DFT results

Hf8W8C16H (space group P-6m2) (nonmagnetic calculation) was studied in r²SCAN, where its density equals 14.26 g/cm³, its cohesive energy equals 7.77 eV/atom and its states at Fermi level equals 0.124 per eV per atom. KNaCdTe2 (space group P3m1) was studied in r2SCAN+rVV10, where its density equals 4.24 g/cm³, its energy above competing phases equals 52 meV/atom and its cohesive energy equals 2.61 eV/atom. Within r²SCAN, Cu3AgBe4 (space group P4/mmm) is found to have a density of 6.71 g/cm³, an energy above competing phases of 85 meV/atom, a cohesive energy of 3.75 eV/atom and a states at Fermi level of 0.23 per eV per atom. Within r2SCAN+rVV10, indium(III) selenide (In2Se3) (space group P31m) (nonmagnetic calculation) is found to have a density of 5.62 g/cm³ and a cohesive energy of 3.31 eV/atom. In experiments on In2Se3 (phase not stated), the density is 5.67 g/cm³ (300 K) and the cohesive energy is 3.05 eV per atom (heats of formation). Within r²SCAN, Ta2VCdP2S2 (space group R-3m) (no spin) is found to have a density of 7.65 g/cm³, a cohesive energy of 5.22 eV/atom and a states at Fermi level of 0.413 per eV per atom. Within r²SCAN, Pb2TiO2F4 (space group Aea2) is found to have a density of 7.85 g/cm³, an energy above competing phases of 43 meV/atom and a cohesive energy of 4.94 eV/atom. AgMgPS4 (space group I-4) was studied in r2SCAN+rVV10, where its density equals 3.29 g/cm³, its energy above competing phases equals 39 meV/atom and its cohesive energy equals 3.63 eV/atom. Within r2SCAN+U, zinc orthovanadate (Zn3V2O8) (space group P2_1/c) is found to have a density of 4.08 g/cm³ and an energy above competing phases of 19 meV/atom. As measured, Zn3V2O8 (Cmce) has a density of 5000 kg/m³. GdHf16(PN4)(CN2)9N14 (space group P3) was studied in r²SCAN, where its density equals 7.82 g/cm³, its energy above competing phases equals 17 meV/atom and its cohesive energy equals 6.80 eV/atom. CuGaGe2P4 (space group Pc) was studied in r2SCAN+rVV10, where its density equals 4.36 g/cm³, its energy above competing phases equals 13 meV/atom and its cohesive energy equals 3.92 eV/atom. Ca8Pa7TeF48 (space group I4mm) was studied in r²SCAN, where its density equals 3.53 g/cm³, its energy above competing phases equals 119 meV/atom and its cohesive energy equals 5.61 eV/atom. Within r²SCAN, Mn2Al3Si (space group P4mm) is found to have a density of 4.69 g/cm³, an energy above competing phases of 72 meV/atom, a cohesive energy of 3.87 eV/atom and a states at Fermi level of 0.22 per eV per atom.